DFT results

Within DFT-r2SCAN, Sc4SbTeSe2 (P2/m, #10) is found to have a mean Bader basin volume V_Bader of Sc of 12.0 Å³, a mean Bader basin volume V_Bader of Sb of 36.9 Å³, a mean Bader basin volume V_Bader of Te of 36.9 Å³ and a mean Bader basin volume V_Bader of Se of 30.3 Å³.

Within DFT-r2SCAN, ScZrGa4 (Imm2, #44) is found to have a mean Bader basin volume V_Bader of Sc of 11.9 Å³, a mean Bader basin volume V_Bader of Zr of 16.5 Å³ and a mean Bader basin volume V_Bader of Ga of 19.2 Å³.

Within DFT-r2SCAN, CaCo4Zn8 (I4/mmm, #139) is found to have a mean Bader basin volume V_Bader of Ca of 12.7 Å³, a mean Bader basin volume V_Bader of Co of 13.6 Å³ and a mean Bader basin volume V_Bader of Zn of 14.5 Å³.

TiBi (P63/mmc, #194) was studied in DFT-r2SCAN, where its mean Bader basin volume V_Bader of Ti equals 13.0 Å³ and its mean Bader basin volume V_Bader of Bi equals 35.0 Å³.

C20H32O6 (C2, #5) was studied in r²SCAN+rVV10, where its mean Bader basin volume V_Bader of C equals 8.3 Å³, its mean Bader basin volume V_Bader of H equals 6.6 Å³ and its mean Bader basin volume V_Bader of O equals 16.0 Å³.

Within DFT-r2SCAN, CaMg2Ti2O7 (Imm2, #44) is found to have a mean Bader basin volume V_Bader of Ca of 12.6 Å³, a mean Bader basin volume V_Bader of Mg of 4.5 Å³, a mean Bader basin volume V_Bader of Ti of 6.9 Å³ and a mean Bader basin volume V_Bader of O of 13.8 Å³.

Ca3Ga2Ge2 (Immm, #71) was studied in DFT-r2SCAN, where its mean Bader basin volume V_Bader of Ca equals 15.3 Å³, its mean Bader basin volume V_Bader of Ga equals 24.8 Å³ and its mean Bader basin volume V_Bader of Ge equals 36.2 Å³.

MnFeRu2 (Imm2, #44) was studied in DFT-r2SCAN, where its mean Bader basin volume V_Bader of Mn equals 10.3 Å³, its mean Bader basin volume V_Bader of Fe equals 10.9 Å³ and its mean Bader basin volume V_Bader of Ru equals 15.7 Å³.

Ge3O4 (Pbam) was studied in DFT-r2SCAN, where its mean Bader basin volume V_Bader of Ge equals 13.4 Å³ and its mean Bader basin volume V_Bader of O equals 12.6 Å³.

Sc5TiAl6 (Immm, #71) was studied in DFT-r2SCAN, where its mean Bader basin volume V_Bader of Sc equals 12.5 Å³, its mean Bader basin volume V_Bader of Ti equals 14.2 Å³ and its mean Bader basin volume V_Bader of Al equals 24.4 Å³.

Within DFT-r2SCAN, rubidium hexafluoroarsenate (R-3, #148) is found to have a mean Bader basin volume V_Bader of Rb of 25.4 Å³, a mean Bader basin volume V_Bader of As of 5.0 Å³ and a mean Bader basin volume V_Bader of F of 15.0 Å³.

TiTaWRh (P4mm) was studied in DFT-r2SCAN, where its mean Bader basin volume V_Bader of Ti equals 9.8 Å³, its mean Bader basin volume V_Bader of Ta equals 14.1 Å³, its mean Bader basin volume V_Bader of W equals 19.7 Å³ and its mean Bader basin volume V_Bader of Rh equals 19.7 Å³.

Within DFT-r2SCAN, Y3PtZn3Si2 (P-62m, #189) is found to have a mean Bader basin volume V_Bader of Y of 15.5 Å³, a mean Bader basin volume V_Bader of Pt of 26.2 Å³, a mean Bader basin volume V_Bader of Zn of 16.1 Å³ and a mean Bader basin volume V_Bader of Si of 26.1 Å³.

Within r²SCAN+rVV10, Cs4RbCa3Br12 (Im-3m, #229) is found to have a mean Bader basin volume V_Bader of Cs of 44.4 Å³, a mean Bader basin volume V_Bader of Rb of 23.7 Å³, a mean Bader basin volume V_Bader of Ca of 13.3 Å³ and a mean Bader basin volume V_Bader of Br of 44.7 Å³.

SnNb2Te4 (P21/c, #14) was studied in r²SCAN+rVV10, where its mean Bader basin volume V_Bader of Sn equals 21.6 Å³, its mean Bader basin volume V_Bader of Nb equals 15.4 Å³ and its mean Bader basin volume V_Bader of Te equals 36.0 Å³.

Within r²SCAN+rVV10, LiAg2PdBr6 (P1) is found to have a mean Bader basin volume V_Bader of Li of 3.9 Å³, a mean Bader basin volume V_Bader of Ag of 21.6 Å³, a mean Bader basin volume V_Bader of Pd of 15.6 Å³ and a mean Bader basin volume V_Bader of Br of 32.6 Å³.

Within DFT-r2SCAN, ScZrZn2 (Cmcm, #63) is found to have a mean Bader basin volume V_Bader of Sc of 12.0 Å³, a mean Bader basin volume V_Bader of Zr of 17.5 Å³ and a mean Bader basin volume V_Bader of Zn of 22.0 Å³.

BaNb2N4 (Cc, #9) was studied in DFT-r2SCAN, where its mean Bader basin volume V_Bader of Ba equals 28.6 Å³, its mean Bader basin volume V_Bader of Nb equals 12.5 Å³ and its mean Bader basin volume V_Bader of N equals 20.4 Å³.

Within DFT-r2SCAN, Zr5Mn4Ni (P4/mmm, #123) is found to have a mean Bader basin volume V_Bader of Zr of 17.3 Å³, a mean Bader basin volume V_Bader of Mn of 19.7 Å³ and a mean Bader basin volume V_Bader of Ni of 18.2 Å³.

Within DFT-r2SCAN, LiGdO2 (Pnma, #62) is found to have a mean Bader basin volume V_Bader of Li of 3.1 Å³, a mean Bader basin volume V_Bader of Gd of 14.8 Å³ and a mean Bader basin volume V_Bader of O of 16.9 Å³.

Within r²SCAN+rVV10, 2H-molybdenum diselenide is found to have a mean Bader basin volume V_Bader of Mo of 13.8 Å³ and a mean Bader basin volume V_Bader of Se of 24.4 Å³.

Within DFT-r2SCAN, SrMgPd2Ga2 (P-3m1) is found to have a mean Bader basin volume V_Bader of Sr of 20.5 Å³, a mean Bader basin volume V_Bader of Mg of 5.9 Å³, a mean Bader basin volume V_Bader of Pd of 26.7 Å³ and a mean Bader basin volume V_Bader of Ga of 21.4 Å³.

Within DFT-r2SCAN, SrCaZn2 (Amm2) is found to have a mean Bader basin volume V_Bader of Sr of 23.4 Å³, a mean Bader basin volume V_Bader of Ca of 18.3 Å³ and a mean Bader basin volume V_Bader of Zn of 36.8 Å³.

Within DFT-r2SCAN, GaAl7 (Fm-3m, #225) is found to have a mean Bader basin volume V_Bader of Ga of 20.1 Å³ and a mean Bader basin volume V_Bader of Al of 15.4 Å³.

Within DFT-r2SCAN, Ca2ZrRh4As3 (P-4m2, #115) is found to have a mean Bader basin volume V_Bader of Ca of 13.2 Å³, a mean Bader basin volume V_Bader of Zr of 14.7 Å³, a mean Bader basin volume V_Bader of Rh of 20.7 Å³ and a mean Bader basin volume V_Bader of As of 19.8 Å³.

LiIn2PaSe4 (P2/m) was studied in r²SCAN+rVV10, where its mean Bader basin volume V_Bader of Li equals 4.1 Å³, its mean Bader basin volume V_Bader of In equals 27.6 Å³, its mean Bader basin volume V_Bader of Pa equals 20.2 Å³ and its mean Bader basin volume V_Bader of Se equals 33.5 Å³.

La2Pd3CuSi4 (P-4m2, #115) was studied in DFT-r2SCAN, where its mean Bader basin volume V_Bader of La equals 20.7 Å³, its mean Bader basin volume V_Bader of Pd equals 20.3 Å³, its mean Bader basin volume V_Bader of Cu equals 14.8 Å³ and its mean Bader basin volume V_Bader of Si equals 16.0 Å³.

Within r²SCAN+U+rVV10, C6H10BaNiO11 (Cc, #9) is found to have a mean Bader basin volume V_Bader of Ba of 23.8 Å³, a mean Bader basin volume V_Bader of Ni of 8.8 Å³, a mean Bader basin volume V_Bader of H of 3.8 Å³, a mean Bader basin volume V_Bader of C of 6.4 Å³ and a mean Bader basin volume V_Bader of O of 16.1 Å³.

Ag5Bi (Cmmm, #65) was studied in DFT-r2SCAN, where its mean Bader basin volume V_Bader of Ag equals 18.4 Å³ and its mean Bader basin volume V_Bader of Bi equals 24.2 Å³.

Cu2TeI4 (I4/m, #87) was studied in r²SCAN+rVV10, where its mean Bader basin volume V_Bader of Cu equals 15.5 Å³, its mean Bader basin volume V_Bader of Te equals 36.8 Å³ and its mean Bader basin volume V_Bader of I equals 38.7 Å³.

Within r²SCAN+rVV10, C2H9ClFeN3O3S (P-1, #2) is found to have a mean Bader basin volume V_Bader of Fe of 11.2 Å³, a mean Bader basin volume V_Bader of C of 8.3 Å³, a mean Bader basin volume V_Bader of O of 17.3 Å³, a mean Bader basin volume V_Bader of N of 13.0 Å³, a mean Bader basin volume V_Bader of H of 4.0 Å³ and a mean Bader basin volume V_Bader of S of 23.8 Å³.

Within r²SCAN+rVV10, Tl2BaSnSe4 (I-42m) is found to have a mean Bader basin volume V_Bader of Tl of 29.2 Å³, a mean Bader basin volume V_Bader of Ba of 27.2 Å³, a mean Bader basin volume V_Bader of Sn of 20.2 Å³ and a mean Bader basin volume V_Bader of Se of 33.7 Å³.